First-principles data

tetragonal CuNbZn2 (space group P4/mmm, no. 123)
functional: r2SCAN+SOC
density of states within about 0.2 eV of the Fermi level: 0.371 states/eV per atom
mean Fermi velocity: 6.664 10⁵ m/s

rhombohedral Co2MnZn4 (space group R-3m, no. 166), on the lattice of MnCo2Al4
functional: DFT (r2SCAN)
net moment: 0.88 μB/atom